First-principles data

(100)-oriented Hf5ZrN6 surface (C2/m, monoclinic), 6.8 Å thick layer by r²SCAN -> DOS within ~0.2 eV of E_F 0.306 states/eV per atom
HfSeTe (P3m1, trigonal), 2D slab, 3 layers thick by PBE+D3(BJ) -> DOS within ~0.2 eV of E_F 0.216 states/eV per atom
PtAu (P-6m2, hexagonal) by GGA-PBE (remark: doubtful) -> DOS within ~0.2 eV of E_F 0.490 states/eV per atom
CdSe (Fm-3m), (001) surface, 14.3 Å film by PW91 (remark: doubtful) -> DOS within ~0.2 eV of E_F 0.166 states/eV per atom
(010)-oriented Ta2VC3 surface (C2/c, monoclinic), 13.9 Å thick layer by GGA-PBEsol -> DOS within ~0.2 eV of E_F 0.420 states/eV per atom
(111)-oriented bcc columbium surface, 8.5 Å thick layer by r²SCAN -> DOS within ~0.2 eV of E_F 1.256 states/eV per atom
Sc2Bi2As3I3 (C2/m), sheet, 1 layer by LDA -> DOS within ~0.2 eV of E_F 0.142 states/eV per atom
(110)-oriented MgLuLi2 surface (Fm-3m, cubic), 12.5 Å thick layer by WC -> DOS within ~0.2 eV of E_F 1.032 states/eV per atom
PdAu, film with its surfaces parallel to the (110) planes, thickness ≈ 10 Å, indexed as {100} in the underlying cubic cell, Ag substituted for the outermost Au by GGA-PBE (remark: doubtful) -> DOS within ~0.2 eV of E_F 0.761 states/eV per atom
MoPt (Pmma, orthorhombic) by r2SCAN+rVV10 -> DOS within ~0.2 eV of E_F 0.640 states/eV per atom, average Fermi velocity 4.099 10⁵ m/s
CSi7 (Cm, monoclinic) by WC -> DOS within ~0.2 eV of E_F 0.068 states/eV per atom
(001)-oriented AuCuSn2 surface (Pnnm, orthorhombic), 8.8 Å thick layer by optB88-vdW (remark: doubtful) -> DOS within ~0.2 eV of E_F 0.376 states/eV per atom
(010)-oriented TaNb2CN2 surface (Imm2, orthorhombic), 6.6 Å thick layer by GGA-PBEsol -> DOS within ~0.2 eV of E_F 0.548 states/eV per atom
PbSi4C4Sn (R3m, rhombohedral), 2D slab, 1L by GGA-PBE -> DOS within ~0.2 eV of E_F 0.164 states/eV per atom
FeB-type TiSi (Pnma), (010) surface, 5.4 Å film by GGA-PBE -> DOS within ~0.2 eV of E_F 0.604 states/eV per atom
RuVO4 (Cmmm, orthorhombic) by GGA-PBE -> DOS within ~0.2 eV of E_F 0.574 states/eV per atom
(001)-oriented C49 titanium disilicide surface, 7.1 Å thick layer by GGA-PBE -> DOS within ~0.2 eV of E_F 0.462 states/eV per atom
ordered Zr0.6Ti0.4C (C2/m, monoclinic) by GGA-PBE -> DOS within ~0.2 eV of E_F 0.150 states/eV per atom
NiFe (P4/mmm, tetragonal) by GGA-PBE -> DOS within ~0.2 eV of E_F 1.071 states/eV per atom, spin polarization near the Fermi level -55.42 %, highest spin magnetic moment among all atomic sites 2.426 Bohr magnetons [expt.: Fe0.5Ni0.5 (alloy, Fm-3m): ordered moment 2.6 μB (for Fe, neutron diffraction and magnetometry)]
(100)-oriented LaIrSi3 surface (I4mm, tetragonal), 6.4 Å thick layer by vdW-DF2 -> DOS within ~0.2 eV of E_F 0.377 states/eV per atom
(101)-oriented BaMn2P2 surface (I4/mmm, tetragonal), 7.2 Å thick layer by GGA-PBEsol -> DOS within ~0.2 eV of E_F 0.793 states/eV per atom, spin polarization near the Fermi level -53.22 %, highest spin magnetic moment among all atomic sites 2.765 Bohr magnetons
MoWSi4 (P4/nmm), (100) surface, 6.4 Å film by GGA-PBE -> DOS within ~0.2 eV of E_F 0.718 states/eV per atom
TiGeSi, film with its surfaces parallel to the (010) planes, ~9 Å thick, indexed on the ordered crystal's axes, outermost Ge replaced by C by GGA-PBE -> DOS within ~0.2 eV of E_F 0.529 states/eV per atom
(110)-oriented RuFe2Ni surface (P4/mmm, tetragonal), 8.4 Å thick layer by r²SCAN -> DOS within ~0.2 eV of E_F 0.688 states/eV per atom, spin polarization near the Fermi level -23.30 %, highest spin magnetic moment among all atomic sites 3.274 Bohr magnetons